| compound | space group | system | theory | remark | result |
|---|---|---|---|---|---|
| P21/c-phase ZrO2 with an uncompensated oxygen-vacancy concentration of 3.12% of oxygen sites | - | variable-cell relaxation to zero stress, Zr32O62 supercell | r2SCAN+rVV10 | - | monoclinic angle 99.0 degrees; volume per cation site 34.92 Å³ |
| single gas-phase pair of neutral Be and Bi atoms | - | lowest electronic state found, relative to the separated-atom limit | scalar-relativistic CCSD(T) | not checked against measurements | interaction energy (0.7 Å apart) 210.1 eV |
| vitreous Si3N4 | - | one Ar atom, guest stationary in the most stable position of one cell, its centre 2.28 Å from the nearest atom of the empty glass, nearest guest–host pair Ar–N at 2.54 Å | r2SCAN+rVV10 | a learned potential made the glass | Bader charge of Ar -0.06 e; largest displacement of an atom of the glass 0.28 Å; strain energy of the glass 0.42 eV |
| aqueous half-reaction [Sn(C2O4)(OH)4]²⁻ + 2 H⁺ + 2 e⁻ ⇌ [Sn(C2O4)(OH)2]²⁻ + 2 H2O | - | ligand, in any protonation state: oxalate | ωB97M-V/SMD//B3LYP-D4 with no outer waters | this method missed its lab check; the method's mean absolute error on like measurements is 0.49 V | standard reduction potential vs SHE 0.03 V |
| amorphous InGaZnO4 | - | Ga atom (bonded to 5 O; 3.59 Å from the defect) at an O vacancy holding two H (charge +2; as one H on metal and a hydroxyl; the missing O was bonded to 1 Ga and 3 Zn; nearest metals Zn at 1.8 Å, Zn at 1.9 Å, Zn at 2.7 Å, Ga at 3.1 Å and In at 3.4 Å) | LAK on r2SCAN geometries | such values missed their lab check; a learned potential made the glass | quadrupole coupling C_Q of ⁷¹Ga 23.0 MHz |
| W | Im-3m, cubic | Al solute atom at an W lattice site, coherent TB on (112), | r2SCAN meta-GGA | - | Bader charge of Al (on the site nearest the fault plane) 1.61 e; distance from Al to its nearest atom (on the site nearest the fault plane) 2.768 Å; Bader charge of Al (far from the fault) 1.58 e; distance from Al to its nearest atom (far from the fault) 2.769 Å; relaxation volume (far from the fault) -1.4 Å³ |
| L12 TiRh3 | - | DFT-r2SCAN optimised crystal structure | LAK | - | product ρλ of resistivity and mean free path (constant mean free path) 7.26 ×10⁻¹⁶ Ω m² |
| SiCl3N(CH3)2* ⟶ SiCl2N(CH3)2* + Cl* at the Si-terminated (011) facet of IrSi (lattice constants b < a < c) | - | - | r2SCAN+rVV10//rev-vdW-DF2 | the same calculation in rev-vdW-DF2 missed its lab check | activation barrier from the adsorbed reactant 0.34 eV; energy of the transition state relative to the gas-phase reactant -0.96 eV |
| bare Si(100), with buckled dimers (p(2×2)) | - | I atom (bonded to Si) of intact adsorbed SiH2I2, coverage 0.85 per nm² | r2SCAN ΔSCF on r2SCAN+rVV10 geometries | its lab check passed, but had no case like this; at best metastable, as a reacted form is lower | core-level I 3d5/2 binding energy (from the vacuum level of the adsorbate-free surface, calibrated to one measured line) 625.62 eV |
| a-Si:H supercell of composition H12Si108 (hydrogen atomic fraction 10%) | - | one H2O molecule, at the migration bottleneck of one glass model, centred 0.65 Å from the nearest atom before gas insertion, tightest contact 1.57 Å from guest H to host H | transition-state theory on r2SCAN+rVV10 | not checked against measurements; a learned potential made the glass; may hold only below about 10^4 Pa; for the intact gas, which may also react with the glass; what the saddle joins is unconfirmed; uncertain by an order of magnitude or more; a real film may be far more permeable | log10 of the permeability in mol/(m s Pa) (that cell's, dilute gas, 25 °C) -39.3 |
| an O vacancy near the interface of SiO2 on Si0.75Ge0.25(001) strained to Si | - | 0.9 Å into the Si0.75Ge0.25 from interface 1, total charge 0, reaction: Si-Si + HF → Si-F + H-Si | r2SCAN meta-GGA | one path at one site in one model; the reactants have a lower arrangement; only H's modes are counted, with one too many at the saddle; not checked against measurements | zero-point correction to the forward barrier (with hydrogen) -0.082 eV; zero-point correction to the forward barrier (with deuterium) -0.058 eV; zero-point correction to the reverse barrier (with hydrogen) -0.007 eV; zero-point correction to the reverse barrier (with deuterium) -0.005 eV; zero-point correction to the reaction energy (with hydrogen) -0.075 eV; zero-point correction to the reaction energy (with deuterium) -0.053 eV |
| In in place of Hf at the 180° domain wall on (010) in polar orthorhombic (Pca21) Hf0.5Zr0.5O2 | - | with the tetragonal pattern reversed and the polar layers in register, which is locally Pbca, cations ordered in planes that alternate along c, charge -1, defect at (0, 0, 0) of the non-polar parent's cell, one defect per 53 Å² of wall | HSE06 on r2SCAN+rVV10 geometries | not checked against measurements; uncorrected for its images' field, which can attract the wall | binding energy to the wall (positive if they attract) 0.032 eV; size of its energy difference between the two domains 0.001 eV |
| reaction CHF2CF2CHF2(g) → CHF2CF2CF2(g) + H(g) | - | parent molecule: 1,1,2,2,3,3-hexafluoropropane | r2SCAN-D4//ωB97X-D3(BJ) | not checked against measurements | bond dissociation energy at 0 K 4.10 eV |
| aqueous-phase Si–H hydrolysis by H2O in the SiH(SiH3)2-H cluster model of Si | - | direct pathway with no adduct intermediate, in pure water, 2 extra water molecules treated explicitly | r2SCAN-D4/SMD//B3LYP-D4 | this method missed its lab check | Gibbs energy barrier at 25 °C (largest rise from the reactants or any minimum reached first) 119.9 kJ/mol; log10 of the Eyring rate per bond in s⁻¹ (25 °C, in pure water) -8.2 |
| adsorbed N atom on NiSi(111) with mixed Ni–Si termination | - | - | optB88-vdW//rev-vdW-DF2 | the same calculation in rev-vdW-DF2 missed its lab check | formation energy (against NH3(g) and H2(g)) 0.03 eV |
| Cl-terminated Ge(001)-(2×1) except at the reaction site | - | reaction PH3(g) → PH2* + H* (dissociative adsorption) at the two atoms of one dimer (bare Ge and bare Ge), surface cell area 2.56 nm² | transition-state theory on RPBE//r2SCAN+rVV10 | r2SCAN+rVV10 missed its lab check on barriers | log10 of the rate of crossing the barrier in s⁻¹ (from the gas at 1 Torr, per free site, 400 °C) -0.8; log10 of the rate of crossing the barrier in s⁻¹ (from the gas at 1 Torr, per free site, 500 °C) -0.4; log10 of the rate constant of crossing the barrier in s⁻¹ (from the adsorbed state, 300 °C) 3.1; log10 of the rate constant of crossing the barrier in s⁻¹ (from the adsorbed state, 400 °C) 4.5; log10 of the rate constant of crossing the barrier in s⁻¹ (from the adsorbed state, 500 °C) 5.5 |
| Si-terminated C54 TiSi2(010) with one adsorbed O atom per cell | - | cut with its top layer 0.72 Å above the next (Ti) layer, 163 Å² surface cell, with a the shortest axis and c the longest | r2SCAN + Boltzmann transport | this method missed its lab check on pure metals; the bare face reconstructs in this cell | diffuseness 1 - p of electron scattering (share of drift momentum lost, 0 if specular) 0.618; added resistivity times thickness per surface of a thick film (averaged over current directions) 11.96 μΩ cm nm; added resistivity times thickness per surface of a thick film (current along [100]) 9.96 μΩ cm nm; added resistivity times thickness per surface of a thick film (current along [001]) 14.03 μΩ cm nm; diffuse-scattering cross-section per defect 30.3 Å²; rise in resistivity times thickness over the clean surface's, scaled to one defect per nm² 5.87 μΩ cm nm |
| reaction Ni(iPr-dad)2* → Ni(CH3CH(CH3)NCHCHNC(CH3)CH3)(iPr-dad)* + H* on Al/Ni-terminated NiAl(110) | - | iPr-dad: 1,4-diisopropyl-1,4-diazabutadiene | rev-vdW-DF2 | this method puts whole depositions too far uphill | reaction energy (each species adsorbed separately) -1.08 eV |
| the gas-phase dissociative ionization e⁻ + Au(CNMe) → Au + CNMe⁺ + 2 e⁻ | - | CNMe: methyl isocyanide | CCSD(T)//ωB97X-D3(BJ) | not checked against measurements | thermochemical threshold energy at 0 K 12.23 eV |
| 4H-SiC | P63mc | interstitial B, 4H polytype, charge +1, C3v symmetry, local vibrational mode: the 2nd highest of 2, mostly of atoms other than the defect's B, in a phonon gap | PBEsol at r2SCAN's lattice | its lab check passed, but had no case like this | harmonic wavenumber 649 cm-1 |
| one CH4 molecule on a substrate-free single-layer h-BN nanosheet with a triangular N-centered tetravacancy lined by 6 O atoms in place of the original rim atoms | - | - | transition-state theory on r2SCAN+rVV10 | not checked against measurements; rough, by a factor of ten or more; no tunnelling | log10 of the rate of crossing the barrier through the sheet in s⁻¹ (per opening, from the gas at 1 bar, 25 °C) -29.1; log10 of the prefactor for crossing the barrier through the sheet in s⁻¹ (per opening, from the gas at 1 bar, 25 °C) 2.7; log10 of the rate of crossing the barrier through the sheet in s⁻¹ (per opening, from the gas at 1 bar, 400 °C) -10.0; log10 of the prefactor for crossing the barrier through the sheet in s⁻¹ (per opening, from the gas at 1 bar, 400 °C) 4.1 |
| second transition state in the aqueous cleavage of the Si-O bond of Si(OSiH3)F2-OSiH3 (a cluster model of SiO2) by water (helped by ethylenediamine) | - | 3 further explicit waters, etchant at 1 mol/L, associative path; at this point: 2 H transfers | ωB97M-V/SMD//B3LYP-D4 | - | Si-O Wiberg bond order (bond to the leaving group) 0.69; intrinsic atomic orbital charge on the central Si 1.96 e; intrinsic atomic orbital charge on the leaving O -1.02 e |
| rock-salt ScS | Fm-3m | r2SCAN structure | PBEsol + Boltzmann transport with a constant relaxation time | the same calculation in r2SCAN missed its lab check on Hall coefficients for a constant mean free path | ordinary weak-field Hall coefficient at 295 K (negative if electron-like) -1.76 ×10⁻¹⁰ m³/C |
| the aqueous cleavage of the Si-N bond of Si(NH2)3-N(CH3)SiH3 (a cluster model of SiCN) by water | - | 3 further explicit waters, in pure water, associative path | ωB97M-V/SMD//B3LYP-D4 | this method missed its lab check | Gibbs energy of the third intermediate relative to the separated reactants (adduct, 25 °C) 56.9 kJ/mol; Gibbs energy of the fourth transition state relative to the separated reactants (Si-N breaks, 25 °C) 67.8 kJ/mol; Gibbs energy of the product complex relative to the separated reactants (25 °C) -47.7 kJ/mol |
| elementary step C2H5* → CH3CH* + H* at the Al/Ir-terminated (110) surface of IrAl | - | - | optB88-vdW//rev-vdW-DF2 | the same calculation in rev-vdW-DF2 missed its lab check | activation barrier from the adsorbed reactant 0.59 eV |
| an intermediate of the gas-phase reaction Hf(CH3O)3Cp + HOSiH2OSiH2OH → Hf(OSiH2OSiH2OH)(CH3O)2Cp + CH3OH | - | singlet, whose only reacting bonds are the old Hf-O and the old H-O and the new Hf-O and the new H-O, off the path; path: direct proton transfer from the second OH; second reactant: a molecular model of a pair of neighbouring silanols; surface modeled: silica | PW6B95-D3(BJ)//ωB97X-D3(BJ) | not checked against measurements | enthalpy at 298 K relative to the separated reactants -98.1 kJ/mol |
| Si3N4 on the polar faces of Al0.25Ga0.75N | - | N atom (bonded to 3 Si at 1.65 to 1.76 Å; 3.0 Å from the defect's centre; 5.5 Å into the amorphous Si3N4 from the interface at the metal face (0001) of Al0.25Ga0.75N) at an N vacancy (charge +1; 3.4 Å into the amorphous Si3N4 from the interface at the metal face (0001) of Al0.25Ga0.75N) in a stack | HSE06 hybrid DFT | one small model of the interface | intrinsic-atomic-orbital (IAO) charge of N (ground state) -1.11 e |
| Mo(110) (clean surface) | - | reaction Hthd → thd* + H* (by O-H scission; Hthd = 2,2,6,6-tetramethyl-3,5-heptanedione (enol)), 1.54 nm² surface unit cell | optB88-vdW//r2SCAN+rVV10 | r2SCAN+rVV10 missed its lab check on barriers | activation barrier (from the adsorbed state) 0.61 eV; transition-state energy (relative to the separated reactants) -2.12 eV |
| gaseous YEtCl2 | - | name: dichloro(ethyl)yttrium | binary-encounter-Bethe (BEB) theory on Hartree-Fock orbitals with an ωB97M-V threshold | not checked against measurements; Hartree-Fock's electronic state may differ from DFT's | peak total electron-impact ionization cross section 15.9 Å²; electron energy at the peak of the ionization cross section 70 eV |
| vapor-phase ligand metathesis of RhCl3 with Zn(C2H5)2 giving Rh(C2H5)Cl2 and Zn(C2H5)Cl | - | - | ωB97X-D3(BJ) | - | Zn-C distance (reacting bond in the second reactant) 1.96 Å; Zn-C Mayer bond order (reacting bond in the second reactant) 0.97; Hirshfeld charge on the Zn in the second reactant 0.48 e |
| aqueous reaction between HF and Si(OH)3-CH2SiH3 (a cluster analogue of SiC or SiCO) that breaks the Si–C linkage | - | no further explicit waters, etchant at 1 mol/L, associative path | PBE0-D3(BJ)/SMD//B3LYP-D4 | this method missed its lab check; the change with temperature is unreliable | log10 of the Eyring rate per bond in s⁻¹ (80 °C, 1 mol/L of etchant) -10.6 |
| H/Si0.5Ge0.5(100)-(2×1) (1 H per dimer atom) + HCl (2.4 nm⁻²) | - | recoil ejection of SiCl3 from the surface, 1.22 nm² cell, 0 K, initial velocity along the outward normal given to the whole SiCl3 unit, which is anchored by 1 Si-Ge bond and whose Si sits 1.08 Å below the top atom | r2SCAN molecular dynamics | not checked against measurements | outward kinetic energy left to the SiCl3 once it has escaped (estimated after a recoil of 3.928 eV) 0.06 eV; outward kinetic energy left to the SiCl3 once it has escaped (estimated after a recoil of 4.144 eV) 0.28 eV |